Formula  Symmetry  Case  Method  Result  measured
SeF6  R-3  -  HSE06  calculated band-gap energy 7.05 eV  -
CuAlTeS  Cc  -  r2SCAN+rVV10  relative mass taken up as O2 in the first step 1.3 %  -
orthorhombic MgSiN2  Pna21  -  QSGW  calculated band-gap energy 7.20 eV  band gap 5.6 eV (X-ray emission and absorption)
L10 iron palladium  -  (101) slab  r2SCAN  E_vac − E_F 4.61 eV  -
Cu2AgSbTe4  I-4  -  r2SCAN+rVV10  mass per unit volume 6.19 g cm⁻³; decomposition energy (negative if stable) 50 meV per atom; atomisation energy per atom 3.05 eV/atom; DOS at the Fermi level 0.29 per eV per atom  -
Co2YGe2  I4/mmm  -  r2SCAN  enthalpy of formation -0.56 eV/atom  -
Cu4RbS3  P4/mmm  -  r2SCAN  cell volume per atom 17.9 Å³ per atom  -
AlBi3Sb2O11  Pc  -  r2SCAN  calculated band-gap energy 3.46 eV  -
Cu5Mn  C2/m  -  r2SCAN  stabilization energy of the lowest collinear or noncollinear state relative to the ferromagnet 0.0 meV per magnetic atom  -
Rh2MgSm2  Immm  -  PBEsol with Hubbard-I f levels  calculated E_g in the Hubbard-I limit (zero or 4f-level-limited) 0.00 eV  -
Hf15SiO32  P1  -  HSE06  total magnetic moment per atom 0.00 μ_B/atom  -
Zr3MoN4  Pm-3m  -  r2SCAN  shear modulus of elasticity 142 GPa; elastic modulus (E) 361 GPa  -